Computed values

Task: estimate the SevenNet-0 (machine-learned potential) result for Zn5HgS4Se2 [#156].
Answer: bulk modulus 60 GPa

Q: What does r2SCAN give for SrCaY4O8 [#216]?
A: The bulk modulus is 119 GPa.

Q: What does SevenNet-l3i5 (machine-learned potential) give for W3VN4 [Fmm2]?
A: The bulk modulus is 340 GPa.

Q: What does PET-MAD-S 1.6 (machine-learned potential) give for Ga5AlP2As4 [#25]?
A: The bulk modulus is 68 GPa.

Task: estimate the r2SCAN result for W4PtGaS8 [F-43m].
Answer: bulk modulus 136 GPa

Q: What does PBEsol give for TiCuSi [#194]?
A: The bulk modulus is 161 GPa.

Task: estimate the EAM (force field) result for MgPd2Ag [#216] (remark: doubtful: the cell is unstable against strain in DFT).
Answer: bulk modulus 119 GPa

Q: What does PET-OMat-S (machine-learned potential) give for FeNiCu2 [#99]?
A: The bulk modulus is 151 GPa.